Computed values

## Ga7AlAs8 (F-43m), Rh on Ga's site, an ordered alloy, on the 4a site with 4 As neighbours at a mean 2.46 Å
r2SCAN with HSE06 band edges results
remark: spin-orbit coupling matters here, and is left out; less sure for a partly filled d or f shell; a charge may not be stable
(2+/+) CTL above the VBM: 0.05 eV
(2+/+) CTL below the CBM: 1.44 eV
(−/2−) CTL above the VBM: 1.41 eV
(−/2−) CTL below the CBM: 0.07 eV

## alpha-Al<sub>2</sub>O<sub>3</sub> (R-3c), Re substituting for Al, N↑ − N↓ equivalent to 2 μB at q = 0 and 1 μB at q = -1
r2SCAN results
remark: this method missed its lab check
(0/−) CTL above the VBM: 5.29 eV
(0/−) CTL below the CBM: 1.86 eV

## GaAlSb<sub>2</sub> (P-4m2), Mn substituting for Al, alloy with ordered site occupancies
r2SCAN+rVV10 with HSE06 band edges results
remark: spin-orbit coupling matters here, and is left out; less sure for a partly filled d or f shell; this method missed its lab check
(0/−) CTL above the VBM: 0.12 eV
(0/−) CTL below the CBM: 0.97 eV

## wurtzite GaN (P63mc), Fe on Ga's site next to Ge on Ga's site, net spin 5 μB at charge +1 and 4 μB at charge 0
HSE06 results
(+/0) CTL above the VBM: 2.20 eV
(+/0) CTL below the CBM: 1.02 eV

## monoclinic HfO2 (P21/c), interstitial Ni, net spin 1 μB at charge +3 and 0 μB at charge +2
HSE06 results
remark: the host itself traps this carrier about as well
(3+/2+) CTL above the VBM: 0.50 eV
(3+/2+) CTL below the CBM: 5.22 eV

## rhombohedral BaTiO<sub>3</sub> (R3m), S substituting for O
HSE06 results
remark: the host's gap is unsure
(4+/2+) CTL above the VBM: 1.49 eV
(4+/2+) CTL below the CBM: 2.67 eV
(2+/0) CTL above the VBM: 1.60 eV
(2+/0) CTL below the CBM: 2.56 eV

## luzonite Ga<sub>3</sub>AlAs<sub>4</sub> (P-43m), S substituting for As, alloy with ordered site occupancies
DD-RSH-CAM + a hydrogenic model with r2SCAN's band mass results
remark: this method missed its lab check
(+/0) CTL above the VBM: 1.89 eV
(+/0) CTL below the CBM: 0.00 eV

## monoclinic ZrO2 (P21/c), Ca on Zr's site next to N on O's site, in its lowest form at each charge
r2SCAN results
remark: not checked against measurements
(2+/+) CTL above the VBM: 0.93 eV
pressure coefficient of the (+2/+1) charge transition level with respect to the valence band edge: -25 meV/GPa
pressure coefficient of the (+2/+1) transition level relative to the conduction band, as depth below the CBM: 25 meV/GPa

## Mo atom dissolved interstitially in amorphous Y<sub>2</sub>Si<sub>2</sub>O<sub>7</sub>, averaged over cells with only the lowest-energy site of each counted
DD-PBE0 on r2SCAN geometries results
remark: not checked against measurements; a learned potential made the glass
(5+/4+) CTL above the VBM: 2.11 eV
(4+/3+) CTL above the VBM: 3.02 eV
(3+/2+) CTL above the VBM: 3.97 eV
(2+/+) CTL above the VBM: 4.77 eV
(+/0) CTL above the VBM: 5.28 eV

## c-BN, interstitial Ta
r2SCAN with HSE06 band edges results
remark: a lower state may be missing; not converged with the cell's size; spin-orbit coupling matters here, and is left out; less sure for a partly filled d or f shell; an unsure finite-size correction; the host's gap may be too narrow; the guest may have taken a host atom's site
(3+/+) CTL above the VBM: 1.93 eV
(3+/+) CTL below the CBM: 3.86 eV

## HfZrO<sub>4</sub> (Pc), Y substituting for Zr adjacent to La substituting for Zr, atomically ordered alloy, global-minimum geometry for each charge state q
r2SCAN results
remark: the pair may not be bound; its two charges lie on unlike sites or axes; not checked against measurements
(0/2−) CTL above the VBM: 0.24 eV
pressure coefficient of the (0/-2) charge transition level with respect to the valence band edge: 6 meV/GPa
pressure coefficient of the (0/-2) transition level relative to the conduction band, as depth below the CBM: 7 meV/GPa

## β-Ga<sub>2</sub>O<sub>3</sub>, Re substituting for Ga, Ga sublattice position coordinated by 6 O atoms, mean separation 2.00 Å, total spin magnetization 2 μB (charge state +2), 3 μB (charge state +1)
DD-r2SCAN results
(2+/+) CTL above the VBM: 2.24 eV
(2+/+) CTL below the CBM: 3.30 eV

## Ga<sub>3</sub>AlP<sub>4</sub> (P-43m), C substituting for Al, alloy with ordered site occupancies
HSE06 results
remark: this method missed its lab check
(+/−) CTL above the VBM: 1.56 eV
(+/−) CTL below the CBM: 0.73 eV

## cubic Y<sub>2</sub>O<sub>3</sub> (Ia-3), Si substituting for Y, 6-fold O-coordinated Y site, mean distance 2.28 Å, total magnetic moment 1 μB for q = 0 and 0 μB for q = -1, metastable configuration for q = -1
HSE06 results
remark: one charge is never the lowest (negative U); the host itself traps this carrier about as well
(0/−) CTL above the VBM: 5.58 eV
(0/−) CTL below the CBM: 0.08 eV

## GeAsSe (Pnna), interstitial O
HSE06 results
remark: a lower state may be missing; the guest may have taken a host atom's site; this method missed its lab check
(2+/0) CTL above the VBM: 0.37 eV
(2+/0) CTL below the CBM: 1.92 eV

## rutile (TiO<sub>2</sub>), Cu substituting for Ti, N↑ − N↓ equivalent to 2 μB at q = -1 and 1 μB at q = -2
r2SCAN results
remark: depends on the cell's size; this method missed its lab check
(−/2−) CTL above the VBM: 0.67 eV
(−/2−) CTL below the CBM: 1.55 eV

## yttrium aluminum garnet (Y<sub>3</sub>Al<sub>5</sub>O<sub>12</sub>), interstitial Ni
G0W0 from r2SCAN + r2SCAN relaxation energies results
remark: a lower state may be missing; less sure for a partly filled d or f shell; an unsure finite-size correction; the carriers may be the host's own; a charge may not be stable; the host's gap may be too narrow; not converged with the cell's size; not checked against measurements
(4+/3+) CTL above the VBM: 0.69 eV

## w-AlN, S substituting for N adjacent to Hf substituting for Al, most favourable atomic arrangement for each defect charge
DD-r2SCAN results
remark: not checked against measurements
(+/0) CTL above the VBM: 5.20 eV
pressure coefficient of the (+1/0) charge transition level with respect to the valence band edge: 4 meV/GPa
pressure coefficient of the (+1/0) transition level relative to the conduction band, as depth below the CBM: 40 meV/GPa

## cassiterite (SnO<sub>2</sub>), Hg substituting for Sn, N↑ − N↓ equivalent to 2 μB at q = 0 and 1 μB at q = -1
r2SCAN results
remark: this method missed its lab check
(0/−) CTL above the VBM: 0.96 eV
(0/−) CTL below the CBM: 0.82 eV

## Mg3CdTe4 (P-43m), As on Mg's site, an ordered alloy
r2SCAN+rVV10 with HSE06 band edges results
remark: spin-orbit coupling matters here, and is left out; the host's gap may be too narrow
(+/0) CTL above the VBM: 1.66 eV
(+/0) CTL below the CBM: 1.10 eV
(0/−) CTL above the VBM: 2.11 eV
(0/−) CTL below the CBM: 0.64 eV

## InAl<sub>3</sub>As<sub>4</sub> (P-43m), Rh substituting for Al, alloy with ordered site occupancies
DD-RSH-CAM results
remark: less sure for a partly filled d or f shell
(+/0) CTL above the VBM: 0.54 eV
(+/0) CTL below the CBM: 1.72 eV
(0/−) CTL above the VBM: 0.91 eV
(0/−) CTL below the CBM: 1.35 eV
(−/2−) CTL above the VBM: 1.88 eV
(−/2−) CTL below the CBM: 0.38 eV

## Bi<sub>3</sub>SbTe<sub>6</sub> (R-3m), interstitial Ar, alloy with ordered site occupancies
HSE06 results
remark: a lower state may be missing; spin-orbit coupling matters here, and is left out; the carriers may be the host's own; a charge may not be stable; the guest may have taken a host atom's site; this method missed its lab check
(4+/0) CTL above the VBM: 0.03 eV
(4+/0) CTL below the CBM: 0.69 eV

## MgZnSe<sub>2</sub> (P-4m2), interstitial As, alloy with ordered site occupancies
HSE06 results
remark: a lower state may be missing; the guest may have taken a host atom's site; a charge may not be stable; the host's gap may be too narrow; this method missed its lab check
(3+/2+) CTL above the VBM: 0.53 eV
(3+/2+) CTL below the CBM: 2.41 eV
(2+/+) CTL above the VBM: 0.54 eV
(2+/+) CTL below the CBM: 2.40 eV

## Zn<sub>4</sub>SeS<sub>3</sub> (P-43m), Ba substituting for Zn, alloy with ordered site occupancies
r2SCAN with HSE06 band edges + a polaron self-interaction correction results
remark: the host's gap may be too narrow
(+/0) CTL above the VBM: 0.14 eV
(+/0) CTL below the CBM: 2.89 eV